With PBEsol, we obtain for ordered Si₀.₅Sn₀.₅ in P6̄m2 (under an applied pressure of 1 GPa) a wavenumber of the lowest-lying optical phonon at the Brillouin zone centre (negative if imaginary) of 40.90 1/cm, an average lattice thermal conductivity at room temperature of 48.78 W/m·K, a 300 K lattice thermal conductivity (LTC) transverse to the c axis of 54.58 W/m·K, a κL along the c axis at room temperature of 37.17 W/m·K and a lattice thermal conductivity (κxx + κyy + κzz)/3 at room temperature with one isotope per element of 55.79 W/m·K. With HISS, we obtain for MgRh5 in R32 (at 12 GPa) a wavenumber of the lowest-lying optical phonon at the Brillouin zone centre (negative if imaginary) of -35.11 1/cm. With PBEsol, we obtain for AgAuIn₂Bi₂ in F222 a wavenumber of the lowest-lying optical phonon at the Brillouin zone centre (negative if imaginary) of 36.51 1/cm. With GAM, we obtain for Ca₄BiTe₂Br in I4/mmm a wavenumber of the lowest-lying optical phonon at the Brillouin zone centre (negative if imaginary) of 46.35 1/cm. With PBEsol, we obtain for TlLiCu₂Br₄ in I222 a wavenumber of the lowest-lying optical phonon at the Brillouin zone centre (negative if imaginary) of 22.80 1/cm, a mean electronic dielectric constant ε∞ of 4.604 and a n_avg (long-wavelength limit, mean over directions) of 2.146. Calculations on Y4Au3Li in P4/mmm with HSEsol yield a wavenumber of the lowest-lying optical phonon at the Brillouin zone centre (negative if imaginary) of 40.19 1/cm. Calculations on AgGaSe₂ in R3̄m with HSE06 yield a wavenumber of the lowest-lying optical phonon at the Brillouin zone centre (negative if imaginary) of 30.81 1/cm. Calculations on β-Ag₂CdI₄ in I4̄2m ((100) plane strained biaxially by +2.4%, remaining dimensions unchanged) with HISS yield a wavenumber of the lowest-lying optical phonon at the Brillouin zone centre (negative if imaginary) of 28.48 1/cm. With r²SCAN, we obtain for Tl₂PBi in I4̄2d (remark: metallic, and in good metals electrons carry most of the heat; the lattice part leaves out scattering by electrons, so may be too high) a wavenumber of the lowest-lying optical phonon at the Brillouin zone centre (negative if imaginary) of 12.67 1/cm and a κL along the c axis at room temperature of 0.803 W/m·K. With rVV10, we obtain for Hf₂PtSe₃STe₂ in Cm (+1% equibiaxial strain in (001)) a wavenumber of the lowest-lying optical phonon at the Brillouin zone centre (negative if imaginary) of 37.42 1/cm. Calculations on PtCu3 in R-3m with PET-OMat-S (machine-learned potential) yield a wavenumber of the lowest-lying optical phonon at the Brillouin zone centre (negative if imaginary) of 64.87 1/cm. Calculations on ordered NiAl₀.₅Ga₀.₅ in P4/mmm with PBEsol yield a wavenumber of the lowest-lying optical phonon at the Brillouin zone centre (negative if imaginary) of 113.1 1/cm. Calculations on HfGe2 in Cmcm with rev-vdW-DF2 yield a wavenumber of the lowest-lying optical phonon at the Brillouin zone centre (negative if imaginary) of 61.12 1/cm. Calculations on Ti₂Mo in Cmcm with r²SCAN yield a wavenumber of the lowest-lying optical phonon at the Brillouin zone centre (negative if imaginary) of 109.6 1/cm. With r²SCAN, we obtain for hcp Au in P63/mmc (-0.5% uniaxial strain along [11-20]) a wavenumber of the lowest-lying optical phonon at the Brillouin zone centre (negative if imaginary) of 32.91 1/cm. Calculations on ZnTiN2 in I-42d (+1.12% shear strain between [001] and [100]) with r²SCAN yield a wavenumber of the lowest-lying optical phonon at the Brillouin zone centre (negative if imaginary) of 158.1 1/cm, a mean electronic dielectric constant ε∞ of 7.405 and a n_avg (long-wavelength limit, mean over directions) of 2.721. Calculations on WMoSn in I4/mmm with r²SCAN yield a wavenumber of the lowest-lying optical phonon at the Brillouin zone centre (negative if imaginary) of 66.04 1/cm. With r²SCAN, we obtain for LaCuPb in P6₃mc (constrained to the LaAgPb lattice) a wavenumber of the lowest-lying optical phonon at the Brillouin zone centre (negative if imaginary) of 62.69 1/cm. Calculations on Mg3BN3 in P4/mmm with SevenNet-0 (machine-learned potential) yield a wavenumber of the lowest-lying optical phonon at the Brillouin zone centre (negative if imaginary) of 130.1 1/cm. Calculations on Sc₆As₂PSe₃ in C2/m (+1.2% strain applied along the [100] axis) with PET-OMat-S (machine-learned potential) yield a wavenumber of the lowest-lying optical phonon at the Brillouin zone centre (negative if imaginary) of 91.31 1/cm. With r²SCAN, we obtain for zinc-blende InP in F4̄3m (shear strain of +3.6% between the [110] and [001] directions) a wavenumber of the lowest-lying optical phonon at the Brillouin zone centre (negative if imaginary) of 292.0 1/cm. With PBEsol, we obtain for GeTe2 in Fdd2 (-3% biaxial strain in the (001) plane) a wavenumber of the lowest-lying optical phonon at the Brillouin zone centre (negative if imaginary) of 12.63 1/cm. With PBEsol, we obtain for Nb₁₀CoRh in C2/m (-1.5% equibiaxial strain in (100)) a wavenumber of the lowest-lying optical phonon at the Brillouin zone centre (negative if imaginary) of 38.27 1/cm. With PBEsol, we obtain for Mg₂SiO₄ in P3̄m1 (+1.2% strain applied along the [112̄0] axis) a wavenumber of the lowest-lying optical phonon at the Brillouin zone centre (negative if imaginary) of 146.3 1/cm, a mean electronic dielectric constant ε∞ of 2.894 and a n_avg (long-wavelength limit, mean over directions) of 1.701. Experiment gives unstrained Mg2SiO4 (olivine) a refractive index of 1.651 (at 589 nm, mean index).